Relaxed structures from a DFT study of interstitial H near the interface of HfO2 on GaN(0001)

They can include metastable forms and reference structures, such as a clean host or a free molecule. Learned potentials proposed many of the starting structures, and made any amorphous part.

A periodic cell (Ga75H5Hf36N75O73, charge -1), relaxed in HSE06:
264
Lattice="11.4785 0 0 -0.4415 11.47 0 0.3635 -0.1144 23.3649" pbc="T T T"
N 8.931 2.598 0.137
N 4.901 6.405 0.144
N 10.275 7.859 0.069
N 1.01 10.266 0.134
N 6.736 0.432 0.165
N 0.588 1.641 0.231
N 5.766 3.369 0.153
N 2.588 3.987 0.207
N 1.875 7.066 0.237
N 7.046 8.653 0.218
N 10.958 4.717 0.254
N 8.008 5.635 0.283
N 4.195 9.364 0.26
N 9.352 10.944 0.337
N 3.66 0.994 0.373
Ga 0.564 8.434 0.694
Ga 8.875 9.078 0.709
Ga 8.496 0.84 0.834
Ga 7.525 3.797 0.812
Ga 4.38 4.585 0.754
Ga 1.261 5.293 0.813
Ga 9.835 6.129 0.836
Ga 2.814 10.604 0.773
Ga 5.384 1.626 0.91
Ga 2.258 2.22 0.949
Ga 10.731 2.918 0.874
Ga 3.585 7.639 0.928
Ga 5.866 10.091 0.865
Ga 6.647 6.87 0.95
Ga -0.313 11.419 0.977
N 0.512 8.409 2.718
N 8.896 9.15 2.721
N 8.475 0.771 2.79
N 5.376 1.546 2.839
N 10.671 3.006 2.834
N 7.573 3.826 2.781
N 4.449 4.593 2.755
N 1.355 5.331 2.792
N 9.77 6.121 2.798
N 5.84 9.987 2.82
N 2.737 10.682 2.772
N 2.275 2.264 2.878
N 6.671 6.871 2.854
N 3.592 7.639 2.856
N -0.369 11.429 2.883
Ga 6.715 0.283 3.445
Ga 3.612 0.986 3.431
Ga 8.896 2.547 3.428
Ga 5.793 3.345 3.407
Ga 2.695 4.077 3.409
Ga 11.08 4.816 3.408
Ga 8.02 5.601 3.432
Ga 4.897 6.351 3.438
Ga 1.798 7.121 3.389
Ga 10.23 7.91 3.381
Ga 7.146 8.679 3.405
Ga 4.068 9.435 3.409
Ga 0.984 10.152 3.416
Ga 9.321 10.921 3.412
Ga 0.504 1.753 3.475
N 6.698 0.257 5.389
N 3.603 1.001 5.378
N 0.489 1.767 5.414
N 8.885 2.54 5.384
N 5.801 3.317 5.361
N 2.701 4.072 5.371
N 11.081 4.826 5.377
N 8.004 5.602 5.381
N 4.913 6.365 5.383
N 1.81 7.124 5.361
N 10.209 7.902 5.352
N 7.132 8.663 5.363
N 4.048 9.422 5.368
N 0.951 10.174 5.374
N 9.32 10.94 5.368
Ga 11.529 -0.029 5.993
Ga 8.46 0.753 6.015
Ga 5.368 1.528 5.986
Ga 2.268 2.275 5.974
Ga 10.644 3.049 6.019
Ga 7.565 3.818 5.998
Ga 4.472 4.58 5.977
Ga 1.369 5.341 5.986
Ga 9.771 6.12 5.989
Ga 6.681 6.888 5.995
Ga 3.578 7.642 5.979
Ga 0.49 8.395 5.993
Ga 8.886 9.165 6.013
Ga 5.81 9.935 5.993
Ga 2.718 10.686 5.986
N 11.515 -0.017 7.944
N 5.369 1.521 7.935
N 2.257 2.264 7.918
N 7.566 3.815 7.947
N 4.478 4.577 7.914
N 9.758 6.118 7.945
N 6.675 6.893 7.949
N 3.573 7.639 7.94
N 0.476 8.394 7.947
N 5.8 9.935 7.942
N 2.706 10.69 7.926
N 8.455 0.748 7.965
N 10.635 3.044 7.986
N 1.367 5.331 7.955
N 8.875 9.176 7.968
Ga 3.598 1.004 8.532
Ga 2.721 4.042 8.505
Ga 4.907 6.359 8.543
Ga 0.933 10.19 8.537
Ga 6.688 0.241 8.576
Ga 0.499 1.756 8.565
Ga 8.858 2.526 8.6
Ga 5.797 3.308 8.551
Ga 11.062 4.842 8.575
Ga 7.991 5.607 8.567
Ga 1.805 7.128 8.556
Ga 10.182 7.898 8.603
Ga 7.113 8.677 8.62
Ga 4.036 9.43 8.558
Ga 9.325 10.946 8.634
N 2.748 4.007 10.436
N 6.695 0.252 10.52
N 3.609 1.004 10.465
N 0.505 1.762 10.53
N 5.795 3.317 10.49
N 7.971 5.605 10.507
N 4.894 6.347 10.485
N 1.782 7.108 10.532
N 10.169 7.9 10.547
N 4.026 9.441 10.501
N 0.932 10.2 10.463
N 8.832 2.521 10.578
N 11.051 4.836 10.555
N 7.088 8.697 10.576
N 9.328 10.959 10.594
Ga 1.4 5.253 10.973
Ga 5.373 1.534 11.102
Ga 2.295 2.245 11.081
Ga 10.629 3.03 11.058
Ga 7.521 3.845 11.131
Ga 4.475 4.57 11.111
Ga 6.662 6.894 11.111
Ga 3.587 7.647 11.06
Ga 0.45 8.45 11.07
Ga 2.688 10.704 11.086
Ga 11.548 -0.041 11.199
Ga 8.422 0.711 11.231
Ga 9.71 6.134 11.22
Ga 5.759 9.995 11.211
Ga 8.864 9.168 11.318
O 1.805 5.086 12.77
O 5.37 1.521 12.905
O 10.498 2.755 12.907
O 3.553 7.705 12.889
O 0.631 8.573 12.917
H 8.859 9.23 12.866
O 2.586 10.925 12.905
O 0.312 -0.025 13.034
O 2.315 2.255 12.998
O 7.473 3.854 13.044
O 4.57 4.432 13.003
O 9.37 6.174 12.99
O 6.444 6.876 12.95
O 5.608 10.152 13.078
O 8.314 0.734 13.164
Hf 1.627 6.973 13.645
Hf 0.455 1.757 14.024
Hf 8.768 2.637 13.965
Hf 5.303 8.282 13.994
Hf 4.087 0.741 14.097
Hf 2.917 3.978 14.105
Hf 6.151 5.204 14.195
Hf 1.257 10.083 14.382
O 0.041 6.118 14.646
Hf 7.041 11.168 14.775
Hf 9.467 6.172 14.913
O 4.879 6.502 14.941
O 7.006 9.119 14.888
O 2.093 8.29 15.004
O 2.516 5.67 15.134
O 1.205 3.329 15.172
O 3.687 2.354 15.321
O 9.393 4.044 15.289
O 1.244 0.516 15.352
O 10.365 1.637 15.38
O 2.94 10.75 15.359
O 5.642 0.483 15.523
O 7.798 1.773 15.608
O 7.52 5.966 15.573
O 9.491 8.035 15.739
O 5.772 4.05 15.833
O 4.557 8.749 15.786
O -0.008 9.667 15.908
O 8.701 10.776 15.956
Hf 0.71 5.075 16.315
Hf 3.314 7.223 16.391
Hf 11.095 -0.029 16.651
Hf 7.904 8.942 16.709
Hf 5.967 2.242 16.831
Hf 9.295 2.703 16.943
O 10.383 6.027 16.951
O 1.284 6.887 17.046
Hf 4.179 10.378 16.953
Hf 2.56 2.208 17.06
O 6.264 10.284 17.142
Hf 11.036 8.064 17.21
O 2.316 4.252 17.302
Hf 6.564 5.449 17.399
O 4.531 5.926 17.413
O 7.519 3.422 17.561
O 10.993 3.777 17.641
O 0.901 1.31 17.712
O 2.907 8.838 17.67
O 3.556 0.547 17.815
O 6.771 7.531 17.779
H 9.179 7.899 18.024
O 9.921 1.165 18.081
O 4.323 2.844 18.059
O 10.709 9.977 18.22
O 6.187 1.044 18.473
O 8.154 9.748 18.671
Hf 3.635 4.76 18.835
O 8.225 5.735 18.777
Hf 10.122 5.395 18.929
O 4.48 10.19 19.046
O 5.736 4.779 19.217
O 11.117 7.168 19.18
Hf 6.463 10.72 19.222
Hf 11.506 2.307 19.291
O 2.95 6.589 19.405
O 1.926 3.174 19.483
Hf 7.759 7.636 19.582
Hf 2.993 8.791 19.663
Hf 4.351 0.893 19.751
O 9.898 3.524 19.759
Hf 9.707 10.495 19.89
O 11.507 0.549 20.304
O 2.383 10.617 20.332
O 8.431 0.232 20.523
O 6.514 8.999 20.469
O 9.232 8.544 20.614
O 5.524 2.445 20.771
O 5.816 0.046 20.921
O 3.859 4.64 21.022
O 1.514 8.033 20.989
Hf 6.054 4.369 21.106
O 9.975 5.8 21.066
O 6.817 6.476 21.117
O 4.126 8 21.131
O 2.878 1.463 21.216
Hf 11 7.701 21.183
O 1.269 5.233 21.327
O 11.122 9.817 21.263
O 11.591 2.839 21.371
O 7.864 3.445 21.359
Hf 2.748 6.447 21.51
Hf 7.14 1.386 21.598
Hf 2.052 3.369 21.558
Hf 1.052 11.29 21.573
Hf 9.926 3.888 21.777
Hf 5.855 8.046 22.072
H 3.985 1.002 22.726
H 8.265 5.742 22.654
H 9.807 10.858 22.692

A periodic cell (Ga75H5Hf36N75O73, net moment 1 μB), relaxed in HSE06:
264
Lattice="11.4785 0 0 -0.4415 11.47 0 0.3635 -0.1144 23.3649" pbc="T T T"
N 6.747 0.472 0.145
N 8.953 2.678 0.141
N 10.296 7.921 0.051
N 1.03 10.323 0.104
N 0.658 1.761 0.193
N 5.779 3.44 0.157
N 4.925 6.46 0.189
N 7.07 8.692 0.197
N 4.218 9.418 0.235
N 2.639 4.04 0.273
N 8.038 5.677 0.264
N 1.931 7.144 0.276
N 9.382 11.026 0.295
N 3.683 1.054 0.351
N 11.081 4.833 0.465
Ga 0.592 8.488 0.688
Ga 8.894 9.153 0.684
Ga 8.506 0.902 0.812
Ga 10.749 2.942 0.833
Ga 7.532 3.854 0.831
Ga 4.421 4.648 0.801
Ga 9.819 6.244 0.828
Ga 2.841 10.661 0.752
Ga 0.167 0.037 0.926
Ga 5.407 1.688 0.899
Ga 1.418 5.394 0.919
Ga 5.886 10.125 0.85
Ga 2.319 2.283 0.999
Ga 6.679 6.922 0.963
Ga 3.623 7.717 0.956
N 0.532 8.468 2.711
N 8.919 9.21 2.697
N 0.095 0.032 2.835
N 8.496 0.83 2.764
N 5.399 1.598 2.826
N 10.697 3.08 2.794
N 7.593 3.882 2.783
N 4.482 4.649 2.788
N 9.795 6.173 2.779
N 5.864 10.039 2.806
N 2.76 10.736 2.752
N 2.304 2.316 2.907
N 1.405 5.399 2.862
N 6.704 6.926 2.86
N 3.624 7.702 2.877
Ga 6.738 0.334 3.437
Ga 3.641 1.028 3.44
Ga 8.92 2.603 3.415
Ga 5.818 3.391 3.421
Ga 11.111 4.881 3.419
Ga 8.043 5.654 3.442
Ga 1.83 7.202 3.42
Ga 10.251 7.973 3.377
Ga 7.172 8.738 3.405
Ga 4.093 9.498 3.417
Ga 1 10.217 3.398
Ga 9.345 10.98 3.39
Ga 0.522 1.814 3.468
Ga 2.735 4.128 3.451
Ga 4.928 6.412 3.457
N 10.218 7.949 5.344
N 9.332 10.985 5.347
N 6.714 0.302 5.379
N 3.62 1.043 5.379
N 0.495 1.816 5.399
N 8.902 2.585 5.367
N 5.82 3.36 5.366
N 2.719 4.117 5.395
N 11.092 4.876 5.375
N 8.021 5.651 5.383
N 4.933 6.417 5.395
N 1.825 7.182 5.377
N 7.146 8.713 5.361
N 4.064 9.474 5.37
N 0.96 10.225 5.355
Ga 11.536 0.017 5.982
Ga 8.475 0.798 6.009
Ga 5.385 1.569 5.99
Ga 2.278 2.315 5.972
Ga 10.654 3.096 6.018
Ga 7.585 3.862 5.997
Ga 4.494 4.629 5.983
Ga 1.381 5.393 5.989
Ga 9.784 6.169 5.998
Ga 6.699 6.939 6.007
Ga 3.596 7.693 5.989
Ga 0.497 8.448 5.994
Ga 8.897 9.214 6.016
Ga 5.826 9.983 5.999
Ga 2.726 10.728 5.986
N 11.512 0.013 7.928
N 5.374 1.557 7.936
N 2.253 2.297 7.909
N 7.578 3.854 7.941
N 4.487 4.619 7.91
N 1.366 5.37 7.95
N 9.763 6.157 7.95
N 3.578 7.679 7.945
N 0.472 8.431 7.944
N 5.803 9.973 7.949
N 2.704 10.721 7.924
N 8.457 0.785 7.962
N 10.634 3.082 7.976
N 6.683 6.937 7.962
N 8.871 9.211 7.974
Ga 3.596 1.038 8.518
Ga 0.489 1.785 8.548
Ga 5.806 3.351 8.537
Ga 2.726 4.08 8.482
Ga 4.911 6.399 8.548
Ga 0.929 10.223 8.532
Ga 6.691 0.276 8.582
Ga 8.862 2.561 8.601
Ga 11.065 4.875 8.578
Ga 7.996 5.644 8.573
Ga 1.806 7.166 8.552
Ga 10.182 7.935 8.611
Ga 7.11 8.719 8.646
Ga 4.038 9.466 8.562
Ga 9.326 10.981 8.634
N 3.593 1.032 10.447
N 2.749 4.035 10.404
N 6.681 0.281 10.532
N 0.476 1.769 10.501
N 5.8 3.363 10.466
N 7.969 5.634 10.514
N 4.889 6.381 10.488
N 1.778 7.132 10.523
N 4.013 9.47 10.508
N 0.916 10.216 10.459
N 8.827 2.544 10.581
N 11.049 4.854 10.558
N 10.16 7.926 10.557
N 7.062 8.736 10.621
N 9.318 10.981 10.595
Ga 2.262 2.277 11.025
Ga 1.404 5.272 10.958
Ga 5.355 1.589 11.061
Ga 10.627 3.046 11.065
Ga 7.52 3.869 11.134
Ga 4.469 4.599 11.092
Ga 6.655 6.913 11.124
Ga 3.574 7.671 11.064
Ga 0.448 8.464 11.079
Ga 2.666 10.733 11.064
Ga 11.54 -0.027 11.197
Ga 8.415 0.734 11.23
Ga 9.709 6.153 11.225
Ga 5.72 10.042 11.242
Ga 8.859 9.196 11.331
O 1.837 5.09 12.743
O 5.337 1.638 12.855
O 2.135 2.339 12.895
O 10.486 2.724 12.914
O 3.552 7.712 12.897
O 0.644 8.543 12.924
H 8.86 9.266 12.881
O 2.574 10.918 12.889
O 4.573 4.433 12.982
O 9.369 6.159 12.997
O 6.438 6.848 12.968
O -0.131 11.398 13.043
O 7.483 3.845 13.053
O 8.31 0.709 13.175
O 5.434 10.256 13.155
Hf 1.609 6.921 13.654
Hf 4.344 0.483 14.022
Hf 0.446 1.704 14.009
Hf 8.766 2.616 13.974
Hf 2.926 3.869 14.036
Hf 5.285 8.242 13.993
Hf 6.139 5.157 14.199
Hf 1.276 10.047 14.388
O 0.036 6.042 14.642
Hf 7.138 11.131 14.82
Hf 9.458 6.115 14.916
O 4.872 6.464 14.943
O 7.014 9.091 14.85
O 2.073 8.226 15.027
O 2.514 5.565 15.122
O 3.731 2.165 15.168
O 1.247 3.224 15.183
O 9.392 3.994 15.316
O 2.96 10.663 15.346
O 1.264 0.497 15.4
O 10.362 1.583 15.399
O 5.734 0.38 15.565
O 7.809 1.734 15.628
O 7.504 5.907 15.595
O 9.498 7.98 15.738
O 5.728 3.99 15.839
O 4.567 8.661 15.792
O 0.001 9.628 15.91
O 8.729 10.7 16.002
Hf 0.723 4.98 16.297
Hf 3.309 7.124 16.365
Hf 11.114 -0.07 16.675
Hf 7.884 8.838 16.706
Hf 5.949 2.172 16.831
Hf 2.549 2.036 16.871
O 10.388 5.97 16.934
Hf 9.277 2.641 16.97
Hf 4.177 10.265 16.956
O 1.293 6.771 17.056
Hf 11.053 8.004 17.194
O 6.268 10.177 17.157
O 2.295 4.057 17.288
Hf 6.508 5.369 17.414
O 4.46 5.832 17.443
O 7.476 3.353 17.568
O 10.99 3.725 17.639
O 3.538 0.416 17.746
O 2.901 8.72 17.671
O 0.933 1.276 17.777
O 6.745 7.448 17.79
H 9.184 7.809 18.02
O 9.928 1.096 18.084
O 4.242 2.686 18.07
O 10.727 9.912 18.226
O 6.17 0.964 18.475
O 8.156 9.658 18.658
Hf 3.534 4.63 18.849
O 8.198 5.653 18.775
Hf 10.107 5.345 18.877
O 4.47 10.077 19.029
O 5.66 4.666 19.222
O 11.122 7.094 19.177
Hf 6.447 10.619 19.201
Hf 11.506 2.298 19.305
O 2.861 6.46 19.474
O 1.775 3.393 19.642
Hf 7.745 7.551 19.591
Hf 4.306 0.827 19.676
O 9.792 3.43 19.664
Hf 2.984 8.693 19.656
Hf 9.695 10.435 19.867
O 11.456 0.535 20.334
O 2.368 10.543 20.257
O 8.392 0.144 20.5
O 6.501 8.923 20.451
O 9.22 8.475 20.612
O 5.417 2.356 20.796
O 5.749 -0.051 20.89
O 1.506 7.973 21.007
O 2.778 1.433 21.11
Hf 5.944 4.279 21.113
O 3.79 4.567 21.072
O 9.962 5.711 21.053
O 6.785 6.404 21.126
O 4.112 7.927 21.15
Hf 10.996 7.649 21.17
O 11.129 9.754 21.204
O 7.761 3.305 21.284
O 11.451 2.866 21.411
Hf 7.061 1.267 21.537
Hf 1.057 11.219 21.497
Hf 9.711 3.8 21.64
Hf 2.734 6.384 21.551
Hf 1.951 3.302 21.688
O 1.181 5.215 21.735
Hf 5.848 8.016 22.08
H 8.258 5.792 22.641
H 9.809 10.951 22.648
H 3.997 1.066 22.705

A periodic cell (Ga75H4Hf36N75O73), relaxed in r2SCAN:
263
Lattice="11.4785 0 0 -0.4415 11.47 0 0.3635 -0.1144 23.3649" pbc="T T T"
N 8.987 2.595 0.002
N 5.842 3.265 0.002
N 1.883 7.005 0.047
N 10.263 7.851 0.028
N 1.004 10.229 0.107
N 6.751 0.344 0.25
N 0.541 1.551 0.24
N 2.661 3.897 0.214
N 11.094 4.699 0.218
N 7.04 8.636 0.207
N 8.064 5.608 0.251
N 5.017 6.416 0.274
N 4.206 9.334 0.274
N 9.364 10.907 0.323
N 3.697 0.936 0.412
Ga 0.589 8.383 0.642
Ga 4.469 4.578 0.714
Ga 8.854 9.061 0.713
Ga 8.544 0.82 0.825
Ga 7.595 3.769 0.763
Ga 1.387 5.268 0.795
Ga 9.887 6.107 0.81
Ga 2.808 10.554 0.79
Ga 2.248 2.142 0.933
Ga 10.772 2.87 0.913
Ga 3.582 7.568 0.898
Ga 5.878 10.016 0.94
Ga 5.397 1.585 0.98
Ga 6.721 6.874 0.984
Ga -0.316 11.329 1.036
N 7.618 3.791 2.73
N 4.512 4.544 2.716
N 0.553 8.363 2.674
N 8.926 9.12 2.716
N 8.521 0.753 2.773
N 10.709 2.988 2.826
N 1.424 5.301 2.756
N 9.829 6.082 2.757
N 3.612 7.599 2.829
N 2.763 10.64 2.778
N 5.411 1.522 2.87
N 2.299 2.225 2.857
N 6.741 6.843 2.882
N 5.871 9.941 2.864
N -0.337 11.387 2.916
Ga 3.631 0.947 3.446
Ga 8.932 2.523 3.444
Ga 5.847 3.325 3.425
Ga 2.756 4.035 3.402
Ga 11.147 4.801 3.41
Ga 8.079 5.565 3.434
Ga 4.943 6.318 3.416
Ga 1.837 7.089 3.406
Ga 10.272 7.879 3.374
Ga 4.088 9.389 3.431
Ga 1.02 10.099 3.437
Ga 9.349 10.887 3.435
Ga 6.76 0.249 3.458
Ga 0.544 1.721 3.497
Ga 7.192 8.642 3.452
N 10.259 7.873 5.339
N 6.747 0.228 5.385
N 3.64 0.976 5.38
N 0.539 1.751 5.418
N 8.939 2.52 5.385
N 5.852 3.301 5.363
N 2.754 4.05 5.359
N 11.139 4.811 5.362
N 8.063 5.574 5.376
N 4.956 6.339 5.364
N 1.853 7.099 5.361
N 7.179 8.634 5.391
N 4.085 9.391 5.378
N 0.993 10.142 5.383
N 9.364 10.914 5.373
Ga 8.506 0.727 6.026
Ga 5.413 1.501 5.982
Ga 2.32 2.261 6.003
Ga 10.704 3.041 6.037
Ga 7.616 3.798 6.017
Ga 4.518 4.564 6.001
Ga 1.424 5.319 6.01
Ga 9.827 6.096 6.01
Ga 6.722 6.85 6.01
Ga 3.625 7.608 5.998
Ga 0.534 8.365 6.02
Ga 8.94 9.136 6.03
Ga 5.85 9.908 6.013
Ga 2.76 10.662 6.011
Ga -0.344 11.424 6.007
N 11.572 -0.012 7.947
N 5.424 1.489 7.91
N 2.323 2.267 7.94
N 4.527 4.564 7.937
N 3.619 7.612 7.95
N 2.754 10.681 7.947
N 8.508 0.724 7.959
N 10.714 3.055 7.992
N 7.619 3.797 7.953
N 1.421 5.327 7.967
N 9.816 6.103 7.963
N 6.714 6.861 7.962
N 0.524 8.378 7.966
N 8.933 9.155 7.971
N 5.842 9.908 7.953
Ga 5.841 3.264 8.548
Ga 6.735 0.219 8.585
Ga 3.667 1.003 8.557
Ga 0.567 1.759 8.6
Ga 8.938 2.506 8.573
Ga 2.767 4.049 8.561
Ga 11.134 4.853 8.641
Ga 8.046 5.592 8.59
Ga 4.944 6.347 8.603
Ga 1.858 7.115 8.601
Ga 10.231 7.883 8.64
Ga 7.169 8.649 8.62
Ga 4.074 9.398 8.576
Ga 0.974 10.182 8.551
Ga 9.387 10.928 8.637
N 6.753 0.207 10.517
N 3.699 1.019 10.484
N 8.943 2.498 10.51
N 5.842 3.236 10.466
N 2.797 4.047 10.491
N 8.025 5.587 10.531
N 4.047 9.406 10.515
N 0.964 10.209 10.472
N 0.591 1.789 10.565
N 11.138 4.883 10.636
N 4.914 6.352 10.564
N 1.828 7.122 10.57
N 10.213 7.902 10.582
N 7.158 8.664 10.561
N 9.407 10.944 10.583
Ga 7.591 3.772 11.032
Ga 2.4 2.274 11.135
Ga 10.692 3.061 11.08
Ga 4.566 4.521 11.137
Ga 1.497 5.291 11.14
Ga 6.71 6.885 11.138
Ga 0.496 8.457 11.086
Ga 2.737 10.715 11.051
Ga 11.604 -0.004 11.216
Ga 8.499 0.71 11.173
Ga 5.462 1.473 11.206
Ga 3.589 7.653 11.187
Ga 5.803 9.926 11.18
Ga 9.742 6.149 11.305
Ga 8.907 9.176 11.337
O 2.464 11.061 12.813
O 10.6 2.95 12.929
O 7.489 3.624 12.854
O 0.627 8.652 12.944
H 8.845 9.303 12.883
O 8.381 0.727 13.043
O 5.505 1.108 13.029
O 2.516 2.404 13.014
O 4.831 4.201 12.953
O 2.06 5.304 12.954
O 6.465 6.865 12.977
O 5.621 9.892 13.008
O 0.318 0.129 13.074
O 9.326 6.402 13.061
O 3.39 7.861 13.064
Hf 0.642 2.001 13.946
Hf 1.497 7.072 13.911
Hf 3.885 0.807 14.135
Hf 8.845 2.603 14.075
Hf 6.57 5.07 14.069
Hf 5.144 7.989 14.141
Hf 3.372 4.409 14.338
Hf 1.134 10.263 14.258
Hf 6.692 11.228 14.373
O 4.73 6.007 14.592
O 11.423 6.052 14.724
O 8.621 4.405 14.892
Hf 9.395 6.262 15.021
O 6.647 9.184 14.972
O 1.894 0.87 15.115
O 3.011 10.434 15.076
O 10.422 1.704 15.183
O 1.34 3.47 15.214
O 7.51 1.703 15.279
O 3.981 2.562 15.337
O 2.395 5.973 15.45
O 1.296 8.437 15.402
O 5.459 0.319 15.594
O 7.343 6.516 15.613
O 11.196 10.339 15.733
O 6.023 4.129 15.77
O 8.306 10.848 15.922
O 4.268 8.322 16.021
O 9.6 8.109 16.217
Hf 0.655 5.035 16.445
Hf 5.98 2.251 16.533
Hf 10.473 0.265 16.586
Hf 7.663 8.947 16.617
Hf 2.454 2.142 16.848
O 10.103 5.461 16.845
Hf 4 10.279 16.821
Hf 11.393 8.654 16.978
Hf 3.036 7.122 17.061
O 0.573 1.48 17.341
O 2.45 4.225 17.273
O 4.574 5.768 17.322
O 5.977 10.008 17.349
Hf 6.62 5.494 17.373
O 0.909 6.841 17.448
O 3.407 0.454 17.556
O 7.441 3.469 17.637
O 2.368 9.089 17.719
O 4.457 2.66 17.935
O 6.869 7.53 17.929
O 10.716 10.185 18.207
O 6.694 1.077 18.276
O 11.591 4.12 18.268
O 9.747 1.118 18.38
Hf 3.779 4.425 18.744
O 8.128 9.707 18.657
Hf 10.12 5.442 18.864
O 8.178 5.665 18.936
Hf 8.173 2.291 18.989
O 2.205 2.266 19.115
Hf 11.597 2.306 19.134
O 3.229 7.028 19.123
O 4.258 10.377 19.079
O 10.1 7.473 19.165
Hf 6.297 10.659 19.213
O 5.735 4.94 19.252
Hf 3.834 1.022 19.574
Hf 7.881 7.661 19.656
Hf 2.793 9.088 19.678
O 9.786 3.392 19.864
Hf 9.656 10.622 19.855
O 2.246 4.873 20.156
O 2.022 10.868 20.178
O 4.421 3.049 20.449
O 8.259 0.346 20.485
O 11.247 0.788 20.549
O 6.389 9.014 20.485
O 7.307 3.01 20.744
O 1.246 7.917 20.686
O 5.564 0.514 20.793
O 8.995 8.867 20.956
Hf 5.99 4.599 21.117
O 10.425 5.74 21.072
O 11.133 9.915 21.142
O 0.63 3.161 21.172
O 6.884 6.505 21.186
Hf 2.717 6.567 21.185
Hf 10.763 7.882 21.188
O 3.926 8.179 21.216
O 2.826 1.377 21.473
Hf 2.709 3.392 21.496
Hf 1.285 0.028 21.7
O 4.169 5.201 21.655
Hf 7.013 1.272 21.776
Hf 10.453 3.876 21.814
Hf 5.769 8.058 22.11
H 8.313 5.723 22.624
H 9.807 10.793 22.672
H 4.027 0.899 22.759
